First-principles data

Compound & Symmetry & Functional & Remark & ω$_{max}$(Γ) [cm⁻¹] \\
\hline
platinum palladium silicide (Pt$_{2}$PdSi) & Fmmm, No. 69 & PBEsol & without LO-TO splitting & 372 \\
Bi2SO6 & C2/c & r²SCAN+D3(BJ) & without LO-TO splitting & 1130 \\